DFT results

## Sc5Ni2Bi (I4/mcm)
DFT (r2SCAN) results
stiffness coefficient c11: 88.5 GPa
stiffness coefficient c12: 46.6 GPa
stiffness coefficient c13: 54.6 GPa
stiffness coefficient c33: 52.2 GPa
stiffness coefficient c44: 43.3 GPa
stiffness coefficient c66: 6.6 GPa

## Na2C6O4Br2·4H2O (P-1)
r2SCAN+rVV10 results
stiffness coefficient c45: 0.3 GPa
stiffness coefficient c46: -1.6 GPa
stiffness coefficient c56: -0.3 GPa

## Mg3V2O8 (Cmce)
DFT (r2SCAN) results
stiffness coefficient c44: 64.0 GPa
stiffness coefficient c55: 82.2 GPa
stiffness coefficient c66: 65.0 GPa

## CdClS2Sb (Pnma)
DFT (r2SCAN) results
stiffness coefficient c44: 23.2 GPa
stiffness coefficient c55: 17.6 GPa
stiffness coefficient c66: 18.4 GPa

## spinel NiRh2S4
DFT (r2SCAN) results
stiffness coefficient c11: 164 GPa
stiffness coefficient c12: 76.4 GPa
stiffness coefficient c44: 41.9 GPa

## I3PbTl (Cmcm)
r2SCAN+rVV10 results
stiffness coefficient c44: 2.3 GPa
stiffness coefficient c55: 8.5 GPa
stiffness coefficient c66: 14.9 GPa

## In4Mg3Sn (C2/m)
DFT (r2SCAN) results
stiffness coefficient c44: 13.8 GPa
stiffness coefficient c55: 17.1 GPa
stiffness coefficient c66: 6.1 GPa
stiffness coefficient c15: 0.5 GPa
stiffness coefficient c25: 3.3 GPa
stiffness coefficient c35: -5.0 GPa

## Al4Sn2Sr3 (P-62m)
DFT (r2SCAN) results
stiffness coefficient c11: 71.5 GPa
stiffness coefficient c12: 27.1 GPa
stiffness coefficient c13: 35.2 GPa
stiffness coefficient c33: 71.4 GPa
stiffness coefficient c44: 34.9 GPa

## Mg3PdZn2 (P4/mmm)
DFT (r2SCAN) results
stiffness coefficient c11: 89.9 GPa
stiffness coefficient c12: 58.2 GPa
stiffness coefficient c13: 61.2 GPa
stiffness coefficient c33: 86.2 GPa
stiffness coefficient c44: 63.2 GPa
stiffness coefficient c66: 61.1 GPa

## garnet-type Ge3O12Sr3Y2
DFT (r2SCAN) results
stiffness coefficient c11: 213 GPa
stiffness coefficient c12: 63.6 GPa
stiffness coefficient c44: 46.8 GPa

## Ca2TiO(PO4)2 (Cc)
DFT (r2SCAN) results
stiffness coefficient c46: 7.1 GPa

## GaTe5Y5 (C2/m)
r2SCAN+rVV10 results
stiffness coefficient c11: 95.1 GPa
stiffness coefficient c12: 16.6 GPa
stiffness coefficient c13: 29.7 GPa
stiffness coefficient c22: 142 GPa
stiffness coefficient c23: 15.6 GPa
stiffness coefficient c33: 97.6 GPa

## CaH6KN3 (P21/c)
DFT (r2SCAN) results
stiffness coefficient c11: 20.9 GPa
stiffness coefficient c12: 8.0 GPa
stiffness coefficient c13: 14.8 GPa
stiffness coefficient c22: 27.2 GPa
stiffness coefficient c23: 13.7 GPa
stiffness coefficient c33: 67.7 GPa

## Ca2Ag3Ga (Cm)
DFT (r2SCAN) results
stiffness coefficient c11: 76.8 GPa
stiffness coefficient c12: 48.7 GPa
stiffness coefficient c13: 39.0 GPa
stiffness coefficient c22: 92.9 GPa
stiffness coefficient c23: 45.1 GPa
stiffness coefficient c33: 79.2 GPa

## Fe3NbTa2 (P4/mmm)
DFT (r2SCAN) results
stiffness coefficient c11: 310 GPa
stiffness coefficient c12: 144 GPa
stiffness coefficient c13: 142 GPa
stiffness coefficient c33: 311 GPa
stiffness coefficient c44: 70.3 GPa
stiffness coefficient c66: 70.5 GPa

## C7H7ClCuNO2 (P21/c)
r2SCAN+rVV10 results
stiffness coefficient c46: -6.1 GPa

## CaSc2SiN4 (Cmcm)
DFT (r2SCAN) results
stiffness coefficient c11: 392 GPa
stiffness coefficient c12: 69.9 GPa
stiffness coefficient c13: 77.1 GPa
stiffness coefficient c22: 361 GPa
stiffness coefficient c23: 78.8 GPa
stiffness coefficient c33: 363 GPa

## Al2BiSe4 (P4/nnc)
r2SCAN+rVV10 results
stiffness coefficient c11: 51.8 GPa
stiffness coefficient c12: 2.7 GPa
stiffness coefficient c13: 11.9 GPa
stiffness coefficient c33: 90.4 GPa
stiffness coefficient c44: 20.2 GPa
stiffness coefficient c66: 14.2 GPa

## CaPdSi2 (Cmcm)
DFT (r2SCAN) results
stiffness coefficient c44: 58.6 GPa
stiffness coefficient c55: 42.3 GPa
stiffness coefficient c66: 29.6 GPa

## Y3Ru (Cmcm)
DFT (r2SCAN) results
stiffness coefficient c44: 17.8 GPa
stiffness coefficient c55: 33.8 GPa
stiffness coefficient c66: 29.3 GPa

## Au2Ba8Pt3 (C2/m)
DFT (r2SCAN) results
stiffness coefficient c44: 8.4 GPa
stiffness coefficient c55: 8.6 GPa
stiffness coefficient c66: 4.2 GPa
stiffness coefficient c15: 3.7 GPa
stiffness coefficient c25: -0.9 GPa
stiffness coefficient c35: -1.5 GPa

## MgVZn6 (P4/mmm)
DFT (r2SCAN) results
stiffness coefficient c11: 117 GPa
stiffness coefficient c12: 85.1 GPa
stiffness coefficient c13: 57.7 GPa
stiffness coefficient c33: 141 GPa
stiffness coefficient c44: 58.2 GPa
stiffness coefficient c66: 74.9 GPa

## Ba5In2Bi5 (C2/m)
r2SCAN+rVV10 results
stiffness coefficient c11: 62.8 GPa
stiffness coefficient c12: 20.3 GPa
stiffness coefficient c13: 17.0 GPa
stiffness coefficient c22: 48.4 GPa
stiffness coefficient c23: 24.8 GPa
stiffness coefficient c33: 40.7 GPa

## CoCu2Ni (R3m)
DFT (r2SCAN) results
stiffness coefficient c11: 336 GPa
stiffness coefficient c12: 139 GPa
stiffness coefficient c13: 102 GPa
stiffness coefficient c33: 330 GPa
stiffness coefficient c44: 55.0 GPa
stiffness coefficient c14: 33.7 GPa